We ran r2SCAN ΔSCF on the zinc self-interstitial (Zn_i) in indium gallium zinc oxide in #10 (Ga and Zn ordered in rows, charge +2, on the In site with 6 O at 2.17 to 2.23 Å, atom: O with 2 Zn at 1.94 to 2.13 Å and 2 In at 2.19 Å, 1.9 Å from the defect) (remark: such values missed their lab check; metastable, as the same atoms form a lower defect) and found that its O 1s core-level shift relative to the same site in the perfect crystal is 0.87 eV, its O 1s core-level binding energy shift relative to the average over O sites in the perfect crystal is 0.63 eV, its initial-state contribution to the O 1s core-level shift relative to the same site in the perfect crystal is 1.04 eV and its final-state contribution to the O 1s core-level shift relative to the same site in the perfect crystal is -0.17 eV.